Computed values

DFT (PBEsol) predicts that the (010) surface of LuSc2N3 (space group Immm) (6.9 Å film) (remark: doubtful: it includes the strain energy of another functional's geometry) has a surface formation energy of 1.36 J/m^2.

PET-OMat-S (machine-learned potential) gives Ga2Al3As3Sb2(11-20) surface (space group R3m, #160) (4.2-Å-thick slab) a surface formation energy of 0.43 J/m^2.

PET-OMat-S (machine-learned potential) gives the (001) surface of rutile HfO2 (space group P42/mnm) (6.4 Å film) a surface formation energy of 1.52 J/m^2.

DFT-LDA gives intermetallic PdSn4(001) surface (space group Ccce, #68) (9.8-Å-thick slab) a surface formation energy of 0.95 J/m^2.

When the (110) surface of GaP (F-43m) is measured, the surface energy is 1.5 J/m² (single crystal, (110) face, indentation bend fracture). rSCAN predicts that the (110) surface of zinc-blende GaP (space group F-43m) (5.8 Å film) (remark: doubtful: it includes the strain energy of another functional's geometry) has a surface formation energy of 0.96 J/m^2.

In the lab, Ag (Fm-3m) shows a mean surface energy of 1.14 J/m². WC gives the (0001) surface of 4H-Ag (space group P63/mmc) (7.0 Å film) (remark: doubtful: it includes the strain energy of another functional's geometry) a surface formation energy of 1.03 J/m^2.

r2SCAN+rVV10 predicts that beta-NaFeO2-type lithium indium selenide(010) surface (8.6-Å-thick slab) has a surface formation energy of 0.52 J/m^2.

DFT-LDA gives a (11-20)-oriented surface of ScZnInO4 (scandium zinc indium oxide) (space group R3m, #160) (8.5-Å-thick slab) (remark: doubtful: it includes the strain energy of another functional's geometry) a surface formation energy of 1.30 J/m^2.

MACE-MPA-0+D3(BJ) (machine-learned potential) predicts that M'-yttrium tantalate(010) surface (space group P2/c, #13) (5.5-Å-thick slab) has a surface formation energy of 0.83 J/m^2.

r2SCAN+D4 gives the (010) surface of Cd3ZnO4 (space group C2/m) (4.9 Å film) a surface formation energy of 1.49 J/m^2.

PET-OMAD-S (machine-learned potential) gives tin monophosphide(100) surface (space group I4mm, #107) (5.8-Å-thick slab) a surface formation energy of 0.81 J/m^2.

WC predicts that hafnium silicon telluride(100) surface (space group P4/nmm, #129) (9.1-Å-thick slab) (remark: doubtful: it includes the strain energy of another functional's geometry) has a surface formation energy of 1.57 J/m^2.

r2SCAN meta-GGA gives the (010) surface of Mg2Hg2ZnTe5 (space group Cm) (9.0 Å film) (remark: doubtful: it includes the strain energy of another functional's geometry) a surface formation energy of 0.26 J/m^2.

DFT (PBE) gives Co2GeSi(100) surface (space group P21, #4) (13.6-Å-thick slab) a surface formation energy of 1.44 J/m^2.

MACE-MPA-0 (machine-learned potential) predicts that fluorite-type cobalt disilicide(110) surface (7.5-Å-thick slab) has a surface formation energy of 1.60 J/m^2.

DFT (PBEsol) gives a (11-20)-oriented surface of YScAlN3 (yttrium scandium aluminum nitride) (space group P3m1, #156) (9.5-Å-thick slab) (remark: doubtful: it includes the strain energy of another functional's geometry) a surface formation energy of 2.16 J/m^2.

WC gives a (100)-oriented surface of PtNiGe2 (platinum nickel germanide) (space group Pmn21, #31) (5.4-Å-thick slab) (remark: doubtful: it includes the strain energy of another functional's geometry) a surface formation energy of 1.49 J/m^2.

PET-OMat-S (machine-learned potential) predicts that the (110) surface of CoAuAgGa (space group P4mm) (6.1 Å film) has a surface formation energy of 0.93 J/m^2.

RPBE gives the (010) surface of W2C (space group Pbcn) (9.1 Å film) (remark: doubtful: it includes the strain energy of another functional's geometry) a surface formation energy of 3.11 J/m^2.

PET-OMAD-S (machine-learned potential) predicts that InGaAsSb(11-20) surface (space group R3m, #160) (8.8-Å-thick slab) has a surface formation energy of 0.36 J/m^2.

As measured, In (I4/mmm) has a mean surface energy of 0.6 J/m². DFT-LDA predicts that indium(100) surface (space group I4/mmm, #139) (7.7-Å-thick slab) has a surface formation energy of 0.53 J/m^2.

DFT (PBE) gives the (100) surface of GeSiO4 (space group Pmn21) (8.4 Å film) (remark: doubtful: it includes the strain energy of another functional's geometry) a surface formation energy of 1.94 J/m^2.

SevenNet-l3i5+D3(BJ) (machine-learned potential) predicts that lanthanum yttrium oxide(11-20) surface (space group P3m1, #156) (5.7-Å-thick slab) has a surface formation energy of 1.43 J/m^2.

DFT (PBEsol) predicts that the (11-20) surface of InGaNAs (space group R3m) (7.2 Å film) has a surface formation energy of 0.02 J/m^2.